Computed values

[HSE06 on r2SCAN geometries] amorphous multicomponent oxide with In, Ga and Zn cations in a mole ratio of 1:3:2, Zn atom (bonded to 4 O; 3.46 Å from the defect) at an O vacancy holding one H (charge -1; as H on metal; the missing O was bonded to 2 Ga and 1 Zn; nearest metals Zn at 1.2 Å, Ga at 1.8 Å, Ga at 2.2 Å, Zn at 3.1 Å and Zn at 3.6 Å) (remark: such values missed their lab check; a learned potential made the glass; metals trap two of the electrons, and in HSE06 such forms are almost never as stable as charge +1; includes a lasting rearrangement of the glass): C_Q(⁶⁷Zn) = -20.2 MHz
[HSE] monoclinic hafnium oxide, substitutional Co impurity at the Hf site, charge +2, spin 3/2, about C1 symmetry, nucleus: O with 1 Co at 1.90 Å and 3 Hf at 2.17 to 2.29 Å, 1.9 Å from the atom with the most spin (remark: a lower, rearranged state exists; the ground state is unsure): ¹⁷O principal hyperfine coupling constant (smallest in magnitude) = -0.48 MHz, oxygen-17 hyperfine interaction tensor eigenvalue with the middle absolute value = -0.77 MHz, ¹⁷O HFC principal value A_ii (greatest in magnitude) = 10.1 MHz, core-polarization contribution to the ¹⁷O isotropic hyperfine coupling constant = -3.40 MHz
[GGA-PBEsol] Rh_4 on clean rutile TiO2(110), non-reacted adsorption configuration (remark: the same calculation in r2SCAN+rVV10 missed its lab check; depends on the slab's thickness): energy of the heaped or upright form less the flat-lying form = -0.16 eV
[B3LYP-D4/C-PCM with no outer waters] [TeO2(OH)4]2− in water, S = 0 state in an octahedral environment: harmonic wavenumber of the highest-frequency mode = 3759 cm^-1
[r2SCAN molecular dynamics] initially bare Si(100), with buckled dimers (p(2×2)), then modified (added H: 10.2 per nm²), recoil ejection of SiH2 from the surface, kick along the outward normal to the group SiH2 as a whole, which has 2 Si-Si bonds to the surface and whose Si lies 1.27 Å below the highest atom, 1.18 nm² cell at 0 K (remark: this method missed its lab check on differences between elements' cohesive energies; the threshold for a recoil of one of its atoms alone could be quite different): energy threshold for recoil-induced ejection (E_thr) = 6.41 eV, ratio of threshold recoil energy to frozen-atom removal energy = 1.25
[ωB97M-V/SMD//B3LYP-D4] H3O⁺-assisted Si–O bond cleavage by HF in the low-k organosilicate cluster model Si(CH3)(OH)2-OSiH3 in aqueous solution, explicit solvation by 3 extra waters, 1 molar etchant in preassociated form, associative channel (remark: this method missed its lab check; in ωB97M-V/SMD it lies below a neighboring minimum, so is no barrier from that side): Gibbs free energy of TS3 (Si-O bond cleavage and H transfer) relative to the separated reactants at 25 °C = 38.1 kJ mol⁻¹
[rev-vdW-DF2] CH2CCH* + O* -> CHCCH* + OH* on Mo (110): d(C–H) at the transition state for the bond being cleaved = 1.52 Å, forming H-O bond distance at the TS = 1.24 Å, ν_imag of the transition state (magnitude, slab frozen) = 1462 cm^-1, net atomic Bader charges summed over the adsorbate in the transition state = -2.43 e, zero-point energy correction to the forward activation energy = -0.18 eV
[r2SCAN+rVV10//rev-vdW-DF2] N(CH3)2 adlayer on Si-terminated Mo5Si3(110), periodic surface cell of 1.01 square nanometres (remark: not checked against measurements; the surface itself rearranges; a forced packing, past saturation): adlayer energy of formation normalized per adsorbate, 8.0 adsorbates per nm², reference gases CH4, NH3 and H2 = 3.15 eV